Calculated properties

Compound & Symmetry & Case & Method & ε_static as supplied to AMSET & Effective polar-mode energy E_po [meV] \\
\hline
tetragonal Bi2OS2 & No. 129 & temperature: 300, carriers: electrons, doping: 19 & phonons at Γ and the response to a field (r2SCAN+D4) & 173.9 & 31 \\
Ba2TaAs3 & Pnma & temperature: 300, carriers: electrons, doping: 19 & phonons at Γ and the response to a field (r2SCAN+rVV10) & 14.7 & 20 \\